compound	space group	case	theory	remark	initial-state C 1s core-level binding energy shift relative to the pristine crystal, averaged over 2 atoms at 2.6 Å from the defect center (lower value of 2 inequivalent site types at that distance) [eV]	initial-state ΔEB(C 1s) w.r.t. perfect crystal (avg. of 2 atoms at r = 2.6 Å from defect center, higher-valued of 2 site types at this r) [eV]	C 1s binding energy shift relative to defect-free bulk in the initial-state approximation (single atom 3.5 Å from the defect centre) [eV]	C 1s binding energy shift relative to defect-free bulk in the initial-state approximation (single atom 3.8 Å from the defect centre) [eV]
4H-SiC	P63mc	N on C's site next to interstitial F, 4H polytype, charge 0, on the C site with 4 Si at 1.89 Å	DFT (r2SCAN)	such values missed their lab check	-0.30	-0.10	-0.11	0.10